Q: What does r²SCAN+rVV10 give for a surface Al atom (bonded to 3 O, and to O of the adsorbate; 0.3 Å above the adsorbate-free surface's top heavy atom) beside intact adsorbed WOCl4 on bare α-Al2O3(0001) (coverage 0.73 per nm²) (remark: partly dissociated, with a bond stretched by over 18%; at best metastable, as a reacted form is lower; a bond of the surface opens)?
A: The shortest bond length Al-O is 1.72 Å, the longest bond length Al-O is 1.73 Å and the bond length Al-O (to the adsorbate) is 1.91 Å.